DFT results

Calculations on tetragonal Gd₄Ga₂O in I4/mmm, no. 139 with DFT (r2SCAN) yield a total magnetic moment per atom of 0.05 μ_B/atom.